According to r²SCAN on r²SCAN+rVV10 geometries, intact adsorbed SiHMe3 on clean c-TaN(100) with a distorted structure (θ = 0.65 nm⁻²) (remark: the thin slab distorts; the surface is metastable, as it has a lower form; at best metastable, as a reacted form is lower) has a work function with the adsorbate present of 2.71 eV.

According to RPBE at r²SCAN's lattice, a boron atom occupying a carbon lattice site next to hydrogen at an interstitial site (B_{C}–Hᵢ) in zincblende SiC (3C polytype, charge 0, C2v symmetry, local vibrational mode: the highest of 3, mainly a stretch of B-H) has a harmonic frequency of 2496 cm^-1.

At the r²SCAN+rVV10 level, a shorted capacitor of polar (Pca21) Hf0.5Zr0.5O2 (001) between W(110) electrodes (8 cation planes thick, ordered alloy, bcc W strained to fit the film, abrupt single-domain model, polarization counted from cubic fluorite, polarized from bottom to top, with one added O atom between cation planes 7 and 8 from the bottom, one per 79 Å², neutral cell) (remark: not checked against measurements) shows a post-relaxation distance from the extra O to its nearest Zr of 2.02 Å, a distance from the added O to the nearest O (after relaxation) of 2.30 Å and a post-relaxation distance from the extra O to its nearest Hf of 2.05 Å.

According to ωB97M-V/SMD//B3LYP-D4, the third transition state in the aqueous cleavage of the Si-O bond of Si(NH2)2(OH)-OSiH3 (a cluster model of silicon oxynitride) by HO2⁻ (keeping its O-O bond) (3 further explicit waters, etchant at 1 mol/L, associative path; at this point: Si-O forms) has a Wiberg bond index of the Si–O bond to the leaving group of 0.60, an IAO-derived charge of the silicon center of 1.78 e, an IAO partial charge of the leaving oxygen atom of -1.03 e and a Wiberg bond index (WBI) for the incipient Si–O bond of 0.15.

At the transition-state theory with Eckart tunneling on PBE0-D3(BJ)//ωB97X-D3(BJ) level, the gas-phase protolysis Pt(CH3)2(NH2)Cp + NH3 → Pt(CH3)(NH2)2Cp + CH4 (remark: the same calculation in ωB97M-V missed its lab check on rates) shows a log10 rate constant (cm3 molecule-1 s-1, 100 °C, high-P limit) of -35.6, a log10 rate constant (cm3 molecule-1 s-1, 200 °C, high-P limit) of -31.1, a log10 rate constant (cm3 molecule-1 s-1, 300 °C, high-P limit) of -28.1 and a log10 rate constant (cm3 molecule-1 s-1, 400 °C, high-P limit) of -26.0.

According to HISS, C_O with an additional H near the a-SiO₂/a-InGaZnO₄ interface, model 2 (3.7 Å deep in a-InGaZnO₄, measured from interface 1) (remark: one site in one model; includes a wider rearrangement of the stack; an unsure charge correction; not checked against measurements) has a binding energy with respect to atomic H (positive = exothermic binding) at E_F = E_C of amorphous InGaZnO₄ of 4.95 eV.

At the r²SCAN level, an O atom (bonded to 1 In and 3 Ga; 2.70 Å from the defect) at interstitial H (charge +1; as a hydroxyl; nearest metals Ga at 2.5 Å, In at 2.6 Å, Ga at 2.6 Å, In at 2.6 Å and Ga at 2.7 Å) in amorphous In-Ga oxide (In:Ga = 1:5) (remark: not checked against measurements; a learned potential made the glass; without the cell's charged background, about 0.2 eV higher per unit of positive charge; with the core hole its sign may differ) shows an initial-state O 1s binding energy relative to the average for oxygen in the defect-free film of 0.88 eV and a change in the atom's initial-state O 1s binding energy on introducing the defect of 0.07 eV.

At the HISS level, a Si dangling bond (backed by two Si and one Ge) with added NH2 near the interface of HfO2/SiO2 on Si0.75Ge0.25(001) strained to Si (0.5 Å into the Si0.75Ge0.25 from interface 1, the upper (001) face of Si0.75Ge0.25 against SiO2) (remark: one site in one model; shallow levels aren't counted; a lower structure may be missing; its depth differs with its charge) shows a stable charge from the valence band maximum to the conduction band minimum of Si₀.₇₅Ge₀.₂₅ of 0.00 e.